formula, symmetry, theory, calculated density [g/cm^3], signed distance to the hull of all other phases (positive above) [meV per atom], cohesive energy of the solid [eV per atom]
Al6MgO10, Cm, r2SCAN, 3.63, 38, 6.29